DFT results

According to r2SCAN+rVV10, the 121Sb Mössbauer spectrum of AuSbSe (space group Cm) has an isomer shift (IS) at the Sb site relative to InSb of -3.34 mm/s, a Sb Mössbauer quadrupole coupling constant e²qQ of -9.12 mm/s, a zz component of the Sb electric-field-gradient tensor in its principal axis system of 20.8 ×10²¹ V/m² and a (V$_{xx}$ − V$_{yy}$)/V$_{zz}$ at the Sb site of 0.00.

According to DFT-r2SCAN, K$_{3}$Cu$_{2}$O$_{4}$ (space group Cmcm, #63) has an energy separation to the next valence band of the same spin of 0.00 eV.

At the r2SCAN+rVV10 level, TlPbSbBr6 (space group P-31c) shows a V/N of 37.1 Å^3/atom.

At the DFT-r2SCAN level, La$_{4}$Pd$_{3}$Cu (space group Pmm2, #25) (remark: metallic, and in good metals electrons carry most of the heat) shows a ratio of bulk modulus to shear modulus of 4.56, a longitudinal elastic wave velocity (v$_{l}$) of 3.29 km s⁻¹, a shear-wave speed c$_{s}$ of 1.36 km s⁻¹, a mean acoustic wave velocity of 1.54 km s⁻¹, a Debye temperature of 155 K and a minimum lattice contribution to the thermal conductivity of 0.38 W/mK.